With PBEsol+D3(BJ)-ATM, we obtain for CaSrBa2Te4 (space group #65) a hole conductivity effective mass (directional harmonic mean) of 0.323 m_0, an isotropic shear modulus μ (Hill approximation) of 21.37 GPa, a Hill-averaged Young's modulus of 54.03 GPa, a frequency of the highest optical mode at Γ in the computed cell of 163.8 1/cm, an enthalpy of mixing ΔH_mix from the Cmmm end members Ba3CaTe4 and Sr3CaTe4 of 29.66 meV per atom and a Voigt-Reuss-Hill Poisson ratio ν_VRH of 0.264.
Calculations on indium orthotantalate (space group #216) with DFT (PBEsol) yield a lowest zone-center optical phonon frequency (negative if imaginary) of 19.90 1/cm.